{"compound": "NiHI", "space_group": "P63/mmc", "system": "-0.75% uniaxial strain along [0001]", "method": "DFT (PBE)", "V/N [Å³/atom]": 18.0}